With SevenNet-0 (machine-learned potential), we obtain for the Hf-Ni-Sn compound Hf4NiSn (P4/mcc) a heat of formation of -0.30 eV per atom. Calculations on the (010) face of FeSrO2Cl (C2/m) (7.8 Å slab) with PBEsol (remark: not the ground state) yield a calculated band gap Eg of 0.20 eV. With PBEsol, we obtain for the Sr-Ir-Co-Pt compound Sr8Ir4Co3Pt (R3m) a calculated band gap Eg of 0.00 eV. Calculations on substitutional silver on the bismuth site (AgBi) in Bi2Si3O9 (P6_3/m) (substitution level 1/4) with r2SCAN+D3(BJ)-ATM yield a substitution energy E_sub of 5.73 eV.